DFT results

Fr2GeCl4 [No. 139] by r2SCAN -> lattice parameter a 5.299 angstrom, unit cell dimension c 17.57 angstrom, density 4.447 g/cm³, mean NN distance 2.926 angstrom
TiAl2MgO6 [No. 146], -1.2% uniaxial deformation along [0001] by rigid-ion Morse (force field) -> volume 9.3 A^3/atom
Lu4S3O4 [No. 38] by SevenNet-0+D3(BJ) (machine-learned potential) -> Voigt–Reuss–Hill shear modulus 44.10 GPa, Hill Young's modulus E_H 115.5 GPa, Poisson's ratio (Voigt–Reuss–Hill average) 0.309, aggregate compressional wave velocity V_P 4.376 km s⁻¹, shear sound speed (polycrystalline) 2.300 km s⁻¹, Debye temperature from elastic wave velocities 306.6 K
InSeF [No. 186] by PBEsol -> lowest optical phonon frequency at Γ (imaginary shown as negative) 36.58 cm⁻¹
AlMg3Ba2 [No. 166] by SevenNet-0 (machine-learned potential) (remark: without LO-TO splitting) -> ω_max(Γ) 166 cm⁻¹
Hf3N4 (hafnium(IV) nitride) [No. 12], under biaxial strain of -2.25% in the (001) plane by HSE12s -> calculated band gap 1.81 eV [observed: unstrained Hf3N4 (cubic (c-Hf3N4), I-43d): band gap = 1.8 eV]
PdPtTi2 [No. 123] by r2SCAN -> E_form -0.76 eV/atom
MoW4Nb [No. 12], under uniaxial strain of +3% in the [010] direction, other dimensions fixed by r2SCAN -> lowest optical phonon frequency at Γ (imaginary shown as negative) 148.1 cm⁻¹
ordered Ti0.25Zr0.75S0.25Se1.75 [No. 156] by LDA -> DOS within ~0.4 eV of E_F 0.235 states/eV per atom
AlSe [Pnnm] by mBEEF -> calculated minimum vertical band gap 2.088 eV
K3Sc2AlSb3H3 [R3] by PET-MAD-S 1.6+D3(BJ) (machine-learned potential) -> volume 26.7 A^3/atom
SnCd [No. 221], using the InSn cell parameters by PBEsol+SOC -> DOS within ~0.2 eV of E_F 0.517 states/eV per atom, mean Fermi velocity ⟨v_F⟩ 11.18 10⁵ m/s